Calculated properties

| formula | space group | case | functional | calculated max. energy gap near E$_F$ [eV] | calculated energy gap between occupied and unoccupied states [eV] |
|---|---|---|---|---|---|
| Cs$_2$CaCd$_2$Te$_4$ | P$\bar{1}$, triclinic | Rb replacing Cs, 1 in 8 | HSE | 2.339 | 2.339 |